Calculated properties

According to r2SCAN, the (10-10) facet of In9 Ni2 Rb1 (P6/mmm) (remark: on (10−10), next to Ni) has a dissociative chemisorption energy of H2 with fragments on neighbouring sites at the r²SCAN level of 0.09 eV. According to r2SCAN, the (331) surface of Pd2AgBi (Fm-3m) has a surface energy σ of 0.94 J/m^2. According to r2SCAN, Ba3Pt8Tl (R3m) has a theoretical density of 14.59 g/cm^3, a decomposition energy (negative if stable) of -27 meV/atom, a cohesive energy of the solid of 5.20 eV/atom and a DOS at E_F of 0.26 per eV per atom. According to r2SCAN, In3 Sb3 Sc10 (P-62m) has a G of 52 GPa and a Young's modulus E of 127 GPa. According to r2SCAN, Sr2AlSbO6 (Fm-3m) has a mean atomic volume of 11.7 Å³ per atom. According to the study of a defect in HSE06 (with r2SCAN+rVV10's lattice and size correction), Ti substituting for As (Ti_As) in As1 Sb1 Se3 (Pnma) has a HSE06 donor ionization energy of 0.40 eV and an ionisation energy of the defect's deepest level with respect to the nearer band edge (HSE06) of 0.40 eV. At the r2SCAN+rVV10 level, Nb1 O8 W2 (P2_1/m) shows a site magnetic moment (max.) of 0.19 Bohr magnetons, a magnetization of 0.00 T, an absolute value of the spin polarization at E_F of 0.00 % and an energy of the lowest non-ferromagnetic order relative to the ferromagnetic state of -6 meV per magnetic atom. According to HSE06, CuGeAsTe (Pca21) has a computed E_g^dir of 0.32 eV and a computed E_gap with SO coupling of 0.18 eV. According to r2SCAN, the (111) facet of G-phase Hf6Co16Ge7 has a surface energy σ of 2.13 J/m^2. At the an optimally tuned hybrid (PBE-based, with a spin-orbit correction) level, Mg2CdSe3 (Cmc21) shows a computed band gap indirectness (E_dir − E_g) from the optimally tuned hybrid of 0.00 eV. According to r2SCAN, Ca(N3)2 (Fddd) has a mean atomic volume of 13.2 Å³ per atom. According to HSE06, Al1 As1 S1 Zn1 (R3m) has a computed E_g^dir of 2.30 eV. According to r2SCAN+U, Li4Ti2V3O10 (P-1) has a G of 83 GPa and a Young's modulus E of 205 GPa. At the r2SCAN level, Nb1 Os1 (Pm-3m) shows a mean atomic volume of 16.0 Å³ per atom. At the r2SCAN+rVV10 level, Ir2 Rb1 Sb2 (I4/mmm) shows a K_0 of 50 GPa. At the r2SCAN+D4 level, TiNb2Te6 (C2/m) shows a heat of formation of -0.62 eV/atom. According to r2SCAN+U, scaled to measurement, K2ZnI4 (dipotassium tetraiodozincate) (P2_1/m) has a Mn²⁺ luminescence energy from r2SCAN+U of 2.27 eV. According to r2SCAN, the (-111) facet of Al1 Ga3 In28 O48 (P-1) has a surface energy σ of 1.03 J/m^2. According to r2SCAN, B1 Fe1 Si1 (C2/m) has a theoretical density of 5.25 g/cm^3, a decomposition energy (negative if stable) of 56 meV/atom, a cohesive energy of the solid of 5.34 eV/atom and a DOS at E_F of 0.09 per eV per atom. According to r2SCAN+U+rVV10, the (10-2) surface of Magnéli phase V5O9 (P-1) has a surface energy σ of 1.07 J/m^2. According to r2SCAN+rVV10, As2 Ba4 I1 (R-3m) has a theoretical density of 4.24 g/cm^3, a decomposition energy (negative if stable) of 41 meV/atom, a cohesive energy of the solid of 3.81 eV/atom and a DOS at E_F of 0.24 per eV per atom. At the a learned potential, harmonic, on a structure that the potential relaxed and DFT didn't level, Ga2 O4 Sn1 (Ama2) shows a MLIP-predicted lowest ω_opt(Γ) (< 0 if imaginary) of 48 cm-1, a MLIP highest zone-center phonon frequency without the non-analytical correction of 817 cm-1, a MLIP-predicted frequency of the softest cell-doubling mode (negative for an unstable mode) of 36 cm-1, a largest imaginary phonon frequency from a machine-learning potential (given as negative, 0 if none) of 0 cm-1, a highest phonon frequency from a machine-learned interatomic potential of 841 cm-1 and a first moment of the normalised phonon DOS from a machine-learned potential of 352 cm-1. At the r2SCAN+rVV10 level, Ge3 Se1 Te2 (P-3m1) shows a magnetization M of 0.00 μB per atom. At the r2SCAN level, Cu2 Zn9 Zr1 (I4_1/amd) shows a heat of formation of -0.18 eV/atom.